Calculated properties

Sn(110)/Ti₂InN(0001) junction by r2SCAN+rVV10 => work of separation 3.10 J/m², shortest distance across 2.75 Å, contact potential -0.333 eV
tetragonal GeO₂(110)/InGaP₂(100) [zincblende (110)] junction by r2SCAN+rVV10 => work of separation 0.755 J/m², shortest distance across 1.69 Å, interface dipole 2.03 eV
LaAsTe(100)/RbErS₂(0001) junction, fit 2 by r2SCAN+rVV10 => work of separation 1.40 J/m², shortest distance across 3.10 Å, interface dipole 2.95 eV
P6/mmm CoSn(10-10) on Pnma Ru2Si(001) by r2SCAN+rVV10 => work of separation 4.28 J/m², shortest distance across 2.46 Å, contact potential -0.336 eV
film of Mg(0001) on NbC(001) by r2SCAN+rVV10 => work of separation 1.63 J/m², work of adhesion (at most twice the metal's surface energy) 1.33 J/m², contact angle 0 degrees, spacing 2.28 Å
Yb(100)/CoB(210) junction by r2SCAN+rVV10 => work of separation 3.06 J/m², shortest distance across 2.60 Å, contact potential -2.67 eV
Ta(110)/Sr₄P₂O(101) junction by r2SCAN+rVV10 (remark: this method failed a lab check: work of separation) => work of separation 1.81 J/m²
TiSi₂(010) [Cmcm]/BaSe₃(001) junction by r2SCAN+rVV10 (remark: this method failed a lab check: work of separation) => work of separation 2.00 J/m²
Cu(100)/RuS₂(100) junction by r2SCAN+rVV10 (remark: this method failed a lab check: work of separation) => work of separation 2.01 J/m²
P63/mmc SrIn2P2(0001) on Fm-3m AgBr(111) by r2SCAN+rVV10 => work of separation 1.45 J/m², shortest distance across 2.54 Å, interface dipole -1.85 eV
Au(111)/tetragonal MoO₂(101) junction by r2SCAN+rVV10 => work of separation 1.47 J/m², shortest distance across 2.85 Å
ZnPdF₆(0001)/NiTiO₃(0001) junction by r2SCAN+rVV10 => work of separation 1.64 J/m², shortest distance across 2.03 Å, interface dipole 3.30 eV
film of Ni(001) on baddeleyite-type ZrO₂(001) by r2SCAN+rVV10 (remark: this method failed a lab check: a work of adhesion's change between two substrates) => work of separation 1.90 J/m², work of adhesion (at most twice the metal's surface energy) 1.90 J/m², contact angle 110 degrees [measured: Ni on ZrO2: work of adhesion 0.9 J/m² (liquid metal)]
AlSb(100)/ZnAl₂Te₄(100) junction by r2SCAN+rVV10 => work of separation 1.22 J/m², shortest distance across 2.54 Å, interface dipole -0.525 eV
Ca₄Bi₂O(001)/trigonal SiO₂(01-11) junction by r2SCAN+rVV10 => work of separation 0.708 J/m², shortest distance across 2.10 Å, interface dipole -0.275 eV
AlSb(110)/ScPtSb(110) junction, fit 2 by r2SCAN+rVV10 => work of separation 1.48 J/m², shortest distance across 2.44 Å, interface dipole 0.223 eV
HoS(100)/Co₂Al₉(001) junction by r2SCAN+rVV10 => work of separation 1.78 J/m², shortest distance across 2.19 Å, contact potential -2.08 eV
P-31m Ta2N(0001) on Fm-3m Rb2S(111) by r2SCAN+rVV10 (remark: this method failed a lab check: work of separation) => work of separation 0.937 J/m²
film of Ag(111) on Mo-terminated MoC(0001) by r2SCAN+rVV10 => work of separation 2.77 J/m², work of adhesion (at most twice the metal's surface energy) 2.48 J/m², contact angle 0 degrees, spacing 2.51 Å
Sr₂Sn(001)/Xe(100) junction by r2SCAN+rVV10 => work of separation 0.136 J/m², shortest distance across 3.65 Å, interface dipole 0.523 eV
In(101)/Ho(10-10) junction by r2SCAN+rVV10 => work of separation 2.24 J/m², shortest distance across 3.11 Å, contact potential 0.382 eV
TmTl(110)/NiB(111) junction by r2SCAN+rVV10 => work of separation 2.95 J/m², shortest distance across 2.43 Å, contact potential -1.50 eV
F-43m GaN(110) on P-4m2 CdZnTe2(100) [zincblende (110)] by r2SCAN+rVV10 => work of separation 0.957 J/m², shortest distance across 2.02 Å, interface dipole -0.0364 eV
YF₃(010)/ScNiSb(110) junction by r2SCAN+rVV10 => work of separation 0.725 J/m², shortest distance across 2.15 Å, interface dipole -0.342 eV